orthorhombic TbFeB4 in Pbam
functional: r2SCAN meta-GGA
crystal density: 7.41 g/cm^3
signed distance to the hull of all other phases (positive above): -20 meV atom⁻¹
N(EF): 0.22 per eV per atom

(01-15)-oriented rhombohedral NdPa4O10 surface in R-3m
functional: r2SCAN meta-GGA
E_surf: 0.9 J/m²

(0001)-oriented rhombohedral Zr3Ga2N2 surface in R-3m
functional: r2SCAN meta-GGA
E_vac − EF: 4.2 eV

rhombohedral Mg2InTaO6 in R3
functional: DFT (PBEsol)
modulus of rigidity (G): 79 GPa
Young modulus: 205 GPa

(102)-oriented tetragonal Co5SiB2 surface in I4/mcm
functional: r2SCAN meta-GGA
E_surf: 2.3 J/m²

trigonal In2Cr2Ti7N8 in P-3m1
functional: r2SCAN meta-GGA
maximum on-site magnetic moment: 2.27 μ_B
magnetisation μ0M: 0.00 T
absolute spin polarisation at the Fermi level: 0.00 %
E(lowest non-FM order) − E(FM): -49 meV per magnetic atom

tetragonal CuTcO4 in I-4
functional: r2SCAN meta-GGA
calculated bandgap: 1.1 eV

(010)-oriented monoclinic Ca3HfSnO7 surface in Cc
functional: r2SCAN meta-GGA
E_surf: 1.3 J/m²